Calculated properties

amorphous Al$_2$O$_3$ film surface with an areal OH density of 7.2/nm², reaction O-H* + SiH2Cl2 → O-SiH2Cl* + HCl, simulation cell cross-section 1.11 nm² / optB88-vdW//r²SCAN+rVV10 (remark: r2SCAN+rVV10 missed its lab check on barriers; a lower path may exist; an adduct forms first, over the path's highest saddle; one patch of a glass that a learned potential made; the saddle covers only part of the step; the slab has a lower form) / transition-state energy of an earlier step on adsorption (relative to the separated reactants): -0.46 eV